Calculated properties

Compound & Space group & Theory & Result \\
\hline
orthorhombic sodium manganese(III) oxide & - & r2SCAN & maximum magnon velocity 21 km s⁻¹ \\
O$_6$RhSnSr$_2$ & P2$_1$/c & r²SCAN shifted to the HSE06 gap & linear absorption coefficient (direct transitions, 589 nm) 43 per μm \\
La$_4$Pt$_3$ & R$\bar{3}$c & r2SCAN & Pt-site V$_{zz}$ 24.8 ×10²¹ V/m²; Pt-site field-gradient asymmetry parameter 0.35 \\
Ti$_2$Co$_3$Ge & P6$_3$/mmc & r2SCAN & slope of ln(magnetic moment) vs. ln(volume) 23.4 \\